Calculated properties

Crystal, Space group, Theory, Result
Tl2RhF6, P-3m1, r²SCAN shifted to the HSE06 gap, refractive index at long wavelengths 1.92; electronic permittivity 3.68; refractive index at 589 nm 2.06; birefringence at long wavelengths 0.012; birefringence at 589 nm 0.043; onset of direct absorption at 1 per μm 1.84 eV
GeP2Se6, R3, r²SCAN+rVV10 shifted to the HSE06 gap, refractive index at long wavelengths 3.13; electronic permittivity 9.80; refractive index at 589 nm 3.25; birefringence at long wavelengths 0.516; birefringence at 589 nm 0.294; onset of direct absorption at 1 per μm 1.34 eV
C8H13F2N3O3S, P2_1, r²SCAN+rVV10 shifted to the HSE06 gap, refractive index at long wavelengths 1.71; electronic permittivity 2.92; refractive index at 589 nm 1.74; birefringence at long wavelengths 0.209; birefringence at 589 nm 0.240; Abbe number 29
Sr3GaRhO6, R-3c, r²SCAN shifted to the HSE06 gap, refractive index at long wavelengths 2.06; electronic permittivity 4.25; refractive index at 589 nm 2.11; birefringence at long wavelengths 0.137; birefringence at 589 nm 0.156; Abbe number 29
Cs2LiBiF6, Fm-3m, r²SCAN shifted to the HSE06 gap, refractive index at long wavelengths 1.64; electronic permittivity 2.68; refractive index at 589 nm 1.66; Abbe number 49; onset of direct absorption at 1 per μm 6.84 eV; calculated onset above band gap 0.58 eV
AgIrTe2, R-3m, r²SCAN shifted to the HSE06 gap with spin–orbit coupling, refractive index at long wavelengths 3.43; electronic permittivity 11.7; refractive index at 589 nm 3.95; birefringence at long wavelengths 0.052; birefringence at 589 nm 0.429; onset of direct absorption at 1 per μm 1.47 eV
C18H18ClN3O4, P1, r²SCAN+rVV10 shifted to the HSE06 gap, refractive index at long wavelengths 1.76; electronic permittivity 3.10; refractive index at 589 nm 1.81; birefringence at long wavelengths 0.275; birefringence at 589 nm 0.332; Abbe number 19
NaSn2Cl5, Pnnm, r²SCAN+rVV10 shifted to the HSE06 gap, refractive index at long wavelengths 2.05; electronic permittivity 4.20; refractive index at 589 nm 2.13; birefringence at long wavelengths 0.083; birefringence at 589 nm 0.104; Abbe number 17